Simulation summary

When NbWS4 (P-6m2, No. 187) (under biaxial strain of +1.6% in the (0001) plane) is calculated with rev-vdW-DF2, the out-of-plane strain normal to (0001) is -0.447 %.
When Mg5ZnO6 (C2/m, No. 12) (under biaxial strain of +1.2% in the (001) plane) is calculated with rigid-ion Morse (force field), the volume per atom is 9.6 Å³ per atom.